{"formula": "monoclinic hafnium(IV) oxide", "case": "yttrium at the hafnium position, spin magnetic moments of 1 and 0 μB in charge states 0 and -1, respectively", "xc": "hybrid DFT (HSE06)", "remark": "the same atoms are lower as another defect; the host also self-traps holes; such energies were too low in their lab check", "vertical photoionization energy (hole release from charge 0) [eV]": 1.76}
{"formula": "diamond cubic Si", "sg": "Fd-3m", "case": "vacancy of Si next to interstitial Li, net spin 2 μB at charge -1 and 1 μB at charge -2", "xc": "hybrid DFT (HSE06)", "remark": "the spin is unsure; such energies were too low in their lab check", "vertical photoionization energy (electron release from charge -2) [eV]": 0.32, "vertical emission energy if radiative (hole capture at charge -2) [eV]": 0.82}
{"formula": "monoclinic zirconium(IV) oxide", "case": "ruthenium at the zirconium position, spin magnetic moments of 2 and 3 μB in charge states +2 and +1, respectively", "xc": "hybrid DFT (HSE06)", "remark": "the spin is unsure; a lower electronic state was found; the host also self-traps holes; such energies were too low in their lab check", "vertical photoionization energy (hole release from charge +2) [eV]": 2.07}
{"formula": "beta-Ga2O3", "sg": "C2/m", "case": "Cr on Ga's site, on the Ga site with 4 O neighbours at a mean 1.84 Å, net spin 0 μB at charge +3 and 1 μB at charge +2", "xc": "DFT (r2SCAN)", "remark": "a lower electronic state was found; one charge would lose its carrier to a band; the host also self-traps holes; such energies were too low in their lab check", "vertical photoionization energy (hole release from charge +3) [eV]": 0.97}
{"formula": "sinoite (disilicon dinitride oxide)", "case": "nitrogen-site vacancy, spin magnetic moments of 0 and 1 μB in charge states -1 and -2, respectively", "xc": "DFT (r2SCAN)", "remark": "such energies were too low in their lab check", "vertical photoionization energy (electron release from charge -2) [eV]": 1.21, "vertical emission energy if radiative (hole capture at charge -2) [eV]": 4.42}
{"formula": "quartz (silicon(IV) oxide)", "sg": "#154", "case": "sulfur at the oxygen position adjacent to an oxygen-site vacancy, spin magnetic moments of 0 and 1 μB in charge states 0 and -1, respectively", "xc": "hybrid DFT (HSE06)", "remark": "the same atoms are lower as another defect; such energies were too low in their lab check", "vertical photoionization energy (electron release from charge -1) [eV]": 2.02, "vertical emission energy if radiative (hole capture at charge -1) [eV]": 5.80}
{"formula": "indium gallium zinc oxide (InGaZnO₄)", "sg": "#10", "case": "gold at the gallium position, ordered-cation model, N↑ − N↓ equivalent to 0 μB at q = 0 and 1 μB at q = -1", "xc": "hybrid DFT (HSE06)", "remark": "such energies were too low in their lab check", "vertical photoionization energy (electron release from charge -1) [eV]": 1.63, "vertical emission energy if radiative (hole capture at charge -1) [eV]": 1.39}
{"formula": "bixbyite diindium trioxide", "sg": "#206", "case": "interstitial oxygen, spin magnetic moments of 1 and 0 μB in charge states +1 and 0, respectively", "xc": "HISS", "remark": "the host also self-traps holes; such values missed their lab check", "vertical photoionization energy (hole release from charge +1) [eV]": 3.13}
{"formula": "ZB gallium monoarsenide", "case": "nickel at the gallium position, spin magnetic moments of 2 and 1 μB in charge states -1 and -2, respectively", "xc": "hybrid DFT (HSE06)", "remark": "such energies were too low in their lab check", "vertical photoionization energy (electron release from charge -2) [eV]": 0.24, "vertical emission energy if radiative (hole capture at charge -2) [eV]": 1.12}
{"formula": "wurtzite gallium mononitride", "sg": "#186", "case": "arsenic at the gallium position, spin magnetic moments of 1 and 0 μB in charge states +1 and 0, respectively", "xc": "hybrid DFT (HSE06)", "remark": "one charge is never the lowest (negative U); such energies were too low in their lab check", "vertical photoionization energy (electron release from charge 0) [eV]": 2.11, "vertical emission energy if radiative (hole capture at charge 0) [eV]": 1.10}
{"formula": "4H-carborundum", "case": "carbon-site vacancy, C(k) site, total magnetization 0 μ_B (q = 0) and 1 μ_B (q = -1)", "xc": "HISS", "remark": "one charge is never the lowest (negative U); such values missed their lab check", "vertical photoionization energy (electron release from charge -1) [eV]": 1.29, "vertical emission energy if radiative (hole capture at charge -1) [eV]": 2.39}
{"formula": "beta-trisilicon tetranitride", "case": "bismuth at the silicon position, spin magnetic moments of 1 and 0 μB in charge states -2 and -3, respectively", "xc": "HISS", "remark": "it has rearranged away from the named sites; such values missed their lab check", "vertical photoionization energy (electron release from charge -3) [eV]": 2.36, "vertical emission energy if radiative (hole capture at charge -3) [eV]": 4.26}